Within PBEsol+DMFT, a neutral Bi-on-Te antisite (site 3 of 4) in MnBi2Te4 (P-1) (28-atom cell) (remark: not the ground state) is found to have a max. long-lived d moment (PM state) of 4.782 Bohr magnetons and a highest instantaneous on-site magnetic moment of the d electrons of 4.806 Bohr magnetons.

Within DFT-PBEsol, the (10-10) facet of rhombohedral Sn2In2AuSb (R-3m) (9.2 Å slab) is found to have a work function Φ of 4.27 eV.

Ir substituting for Si in NiSi2 (Fm-3m) (1 in 16) was studied in SCAN (remark: doubtful: it includes the strain energy of another functional's geometry), where its energy of substitution equals -0.10 eV.

Within DFT-PBEsol, a substitutional Pb impurity at the Sn site (Pb_Sn) (site 2 of 8) in monoclinic Sn8Si7C (Cm) (substituted fraction x = 1/24) is found to have a lattice parameter along the a axis of 7.197 Å, a b-axis length of 4.160 Å, a c of 27.50 Å, an average distance from the dopant site to its 4 nearest neighbors of 2.630 Å and a volume change per atom of 0.382 %.

rhombohedral Zn2Cd3SeTe4 (R3m) was studied in DFT-HSE06, where its calculated smallest direct gap equals 1.337 eV.

NbNiGe (I4/mmm) was studied in DFT-PBEsol, where its C33 equals 367.0 GPa, its C44 equals 90.18 GPa, its Poisson's ratio from the Hill-averaged bulk and shear moduli equals 0.291, its speed of sound (longitudinal, polycrystalline) equals 6.160 km s⁻¹, its polycrystalline shear wave velocity equals 3.343 km s⁻¹ and its θD from elastic constants equals 460.3 K.

The (110) surface of RbSb2Se4 (P-1) (10.6 Å film) was studied in DFT-r2SCAN, where its electron affinity χ equals 3.18 eV.

Within HISS+SOC, Ga3Al2P3Sb2 (R3m) is found to have a calculated smallest direct gap of 0.453 eV.

Within mBEEF, the (11-20) surface of KScSe2 (R3m) (5.9 Å film) (remark: doubtful: it includes the strain energy of another functional's geometry) is found to have a surface energy per unit area of 0.57 J/m2.

tetragonal Zn2GeSiAs4 (I-42m) was studied in DFT-HSE06, where its calculated largest Eg near the Fermi energy equals 0.491 eV and its calculated energy gap between occupied and unoccupied states equals 0.491 eV.

Within DFT-r2SCAN, the (110) facet of monoclinic Nb2TiC2 (C2/c) (17.8 Å slab) is found to have a density of states within about 0.2 eV of the Fermi energy of 0.520 states/eV per atom.

Within DFT-r2SCAN, orthorhombic Sn2Cu2Pd3Ni (Pmmm) is found to have a crystal density of 10.41 g/cm3, a mean nearest-neighbour (NN) spacing of 2.697 Å, a lattice parameter along the a axis of 3.945 Å, a b-axis length of 7.744 Å, a c of 7.754 Å and an average nearest-neighbor distance around Pd (CN = 12) of 2.766 Å.